Calculated properties

formula	symmetry	method	DOS within ~0.2 eV of E_F [states/eV per atom]
TaWSe2Te2	P3m1	LDA	0.544